{"compound": "(3-aminopropyl)triethoxysilane adsorbed on dried amorphous SiO2, with strained, exposed Si and 1.4 free OH per nm²", "system": "molecular adsorption, coverage 0.69 nm⁻²", "method": "r2SCAN+rVV10", "remark": "this method missed its lab check; one small patch, and a learned potential made the glass; the surface is metastable, as it has a lower form", "E_ad (negative values indicate attraction to the surface) [eV]": -2.66}